crystal	symmetry	case	method	remark	electron work function [eV]
FeCoB	Fmmm, #69	(110) surface, 7.1 Å film	r²SCAN	-	4.26
cadmium(II) chloride	-	neutral Cd vacancy in a sheet, 36-atom cell	PBEsol	-	7.93
tantalum iridium tetratelluride	Pmn2$_{1}$, #31	2D sheet, 1 layer	PBE+D3(BJ)	doubtful	4.35
lanthanum metal	-	thin (0001)-oriented layer, about 9 Å thick, with Y for the outermost La	PBE	-	3.24